| Compound | Space group | Theory | Result |
|---|---|---|---|
| TiNiRuAl | F-43m | DFT (r2SCAN) | nearest neighbours (Ni–Al) 2.58 Å; nearest neighbours (Ti–Ni) 2.58 Å; nearest neighbours (Ti–Ru) 2.58 Å |
| Pd2PtRhV2 | Pmc21 | DFT (r2SCAN) | nearest neighbours (V–Rh) 2.60 Å; nearest neighbours (V–Pt) 2.62 Å; nearest neighbours (V–Pd) 2.68 Å; nearest neighbours (Pd–Pd) 2.71 Å |
| CdCuF4 | I4/mcm | r2SCAN+U | nearest neighbours (Cu–F) 1.90 Å; nearest neighbours (Cd–F) 2.32 Å |
| G-phase Al16Ni7Ti6 | - | DFT (r2SCAN) | nearest neighbours (Ni–Al) 2.40 Å; nearest neighbours (Ti–Al) 2.71 Å |